Computed values

Within r2SCAN meta-GGA, Y2Rh4Ge3Sb (P-4m2) is found to have a D(EF) of 0.40 per eV per atom.

hexagonal La3Sn3Y2 (P6_3/mcm, No. 193) was studied in r2SCAN meta-GGA, where its D(EF) equals 0.53 per eV per atom.